Computed values

thallous phosphate(13-40) surface (P6_3) / DFT-r2SCAN / surface energy: 0.18 J/m^2
spinel ZnIn2O4 (Fd-3m), (100) surface / DFT-r2SCAN (remark: may be polar) / surface energy: 1.53 J/m^2
yttrium tantalum iridium antimonide (YTaIr2Sb2) (I-42d), (1 1 0)-oriented surface / DFT-r2SCAN / surface energy: 1.69 J/m^2
bismuth molybdenum oxide (Bi2MoO6) (Pca2_1), (1 1 1)-oriented surface / DFT-r2SCAN / surface energy: 0.58 J/m^2
scandium zinc aluminum germanide (Sc3Zn2Al6Ge) (Pmmm), (1 1 3)-oriented surface / DFT-PBEsol / surface energy: 1.39 J/m^2
C1b MnAuSn(1 1 1) surface / DFT-r2SCAN / surface energy: 1.00 J/m^2
AlSnAsO6(10-12) surface (P312) / DFT-r2SCAN (remark: may be polar) / surface energy: 1.67 J/m^2
trifluorosulfonium tetrafluoroborate(0 0 1) surface (P-4) / r2SCAN+rVV10 / surface energy: 0.07 J/m^2